Calculations on GdScCu4 (Pmna) (2 + 2 superlattice) with PET-OMat-S (machine-learned potential) yield a Hill shear modulus of 20.06 GPa, an E_VRH of 55.86 GPa, a Poisson's ratio (Hill) of 0.392, a polycrystalline P-wave velocity of 3.890 km/s, a transverse elastic wave velocity in the polycrystal of 1.639 km/s and a θD^el of 215.0 K.

Calculations on Br₂Cl₄CsRb (R-3m) (superlattice period 1 + 1) with SevenNet-l3i5 (machine-learned potential) yield a Hill shear modulus of 2.41 GPa, an E_VRH of 6.67 GPa, a C11 of 10.92 GPa, a C12 of 8.37 GPa, a C13 of 4.43 GPa and a C33 of 32.85 GPa.